Calculated properties

* K2NiF4-type Rb2MgF4 (space group I4/mmm, no. 139): HSE calculated minimum direct band gap 8.782 eV
* CdSnSeTe (space group R-3m, no. 166), cell parameters taken from PbSnSeTe: TASK calculated minimum direct band gap 1.217 eV
* ordered Hf0.25Zr0.25Ti0.5NiGe (space group Pm, no. 6): GGA-PBEsol calculated minimum direct band gap 0.657 eV
* ordered IrPTe0.25Se0.75 (space group R3, no. 146), cell parameters taken from Ir4As4TeSe3: r²SCAN calculated minimum direct band gap 1.734 eV
* LiYAuAl (space group F-43m): HSEsol calculated minimum direct band gap 1.416 eV
* ZnAgVO4 (space group I-4, no. 82): GGA-PBEsol calculated minimum direct band gap 2.097 eV
* Lu2MoO6 (space group I-42m, no. 121): B1WC calculated minimum direct band gap 5.162 eV
* Cd2Zn3S2Se3 (space group Imm2): r²SCAN calculated minimum direct band gap 1.484 eV
* BeZn3SeTe3 (space group Amm2, no. 38): HSE calculated minimum direct band gap 2.106 eV
* AuGaSnS4 (space group I-4, no. 82), cell parameters taken from AgGaSnS4: RS-DDH calculated minimum direct band gap 1.859 eV
* ScNbS4 (space group P2/c, no. 13): HSE calculated minimum direct band gap 1.304 eV
* ZnSiN2 (space group R3m, no. 160), sheared by +6.75% between the [1-100] and [0001] axes: optB88-vdW calculated minimum direct band gap 0.698 eV